DFT results

Within LAK on r2SCAN geometries, an O atom (bonded to 3 In and 1 Ga; 2.77 Å from the defect) at an O vacancy holding one H (charge +1; as H on metal; the missing O was bonded to 2 Ga and 1 Zn; nearest metals Ga at 1.9 Å, Zn at 2.4 Å, Ga at 2.9 Å, Ga at 3.0 Å and In at 3.5 Å) in amorphous form of InGaZnO₄ (remark: such values missed their lab check; a learned potential made the glass) is found to have a ¹⁷O quadrupole coupling constant (C_Q) of -2.45 MHz.